First-principles data

* rhombohedral InAlPAs (#160), -1% biaxial strain in the (0001) plane: GFN1-xTB (tight binding) volume 23.4 A^3/atom